| formula | space group | system | functional | remark | result |
|---|---|---|---|---|---|
| amorphous mixed oxide of indium, gallium and zinc in the atomic proportions 1:1:2 | - | In atom (bonded to 5 O; 3.57 Å from the defect) at an O vacancy (charge +2; the missing O was bonded to 4 Zn; nearest metals Zn at 1.9 Å, Zn at 2.2 Å, Zn at 2.4 Å, Zn at 2.7 Å and Zn at 2.9 Å) | LAK on r2SCAN geometries | such values missed their lab check, which had only other elements; a learned potential made the glass | quadrupole coupling constant C_Q of ¹¹⁵In -178 MHz |
| β-Si3N4 | P63/m | Y on Si's site | G0W0@r2SCAN + r2SCAN relaxation energies | the carriers may be the host's own; a charge may not be stable; an unsure finite-size correction; less sure for a partly filled d or f shell; the host's gap may be too narrow; not converged with the cell's size; not checked against measurements | (-1/-3) thermodynamic transition level above the valence band edge 6.20 eV |
| bare Rh(111) | - | ordered monolayer of the amine C18H39N (R-NH2 → RNH2*, R = octadecyl), 4.02 molecules per nm², 1 per cell | optB88-vdW on rev-vdW-DF2 geometries | not checked against measurements; noisy by about 0.05 eV | Φ_bare 5.46 eV |
| gaseous Sr(C12H26O6)(hfac)2 (C12H26O6 has SMILES COCCOCCOCCOCCOCCOC) | - | from the crystal with space group C2/c, 4 formula units per primitive cell, hypothetical packing copied from the Ba analogue | rev-vdW-DF2 | - | net dipole moment 0.52 D; average strontium–oxygen bond length 2.689 Å |
| the reaction CH3CH2I* → C2H5* + I* on Ru(0001) precovered with 1.3 cod per nm² | - | 1.59 nm² cell, cod: 1,5-cyclooctadiene | harmonic transition-state theory on r2SCAN+rVV10//rev-vdW-DF2 | the same calculation in rev-vdW-DF2 missed its lab check on clean surfaces' barriers; further bonds break past the saddle | log10 kf(200 °C) in s⁻¹ 12.1; log10 kf(300 °C) in s⁻¹ 12.2; log10 kf(400 °C) in s⁻¹ 12.3; log10 of the site-normalized backward rate constant in s⁻¹ at unit coverages, 300 °C -3.2 |
| the aqueous equilibrium [Zr(OH)4(H2O)2] + C5H9NO4 ⇌ [Zr(C5H8NO4)(OH)3(H2O)] + 2 H2O | - | ligand, in any protonation state: L-glutamate | r2SCAN-D4/SMD//B3LYP-D4 with no outer waters | not checked against measurements, and ωB97M-V/SMD's mean absolute error on binding constants is 9.3 log units | log K at 25 °C 8.9 |
| bare Ag(111) | - | ordered monolayer of the phosphonic acid C6H7O3P (R-PO(OH)2 → RPO3* + H2, R = phenyl) | rev-vdW-DF2 | not checked against measurements; a small difference, which magnifies errors | differential reaction energy per molecule from 3.47 to 3.97 molecules/nm² (negative = favorable) 1.4 eV; differential reaction energy per molecule from 3.97 to 4.63 molecules/nm² (negative = favorable) 0.4 eV |
| missing N atom near the interface of an Al2SiO5 film on GaN(0001) | - | 6.2 Å into the GaN from interface 2, the N face, (000-1), of GaN against Al2SiO5, total charge +2, reaction: H in the N vacancy → the vacancy + H on a nearby anion | HISS | one path at one site in one model; the products have a lower arrangement; not checked against measurements | backward barrier 1.01 eV; reaction energy, ΔE 1.56 eV |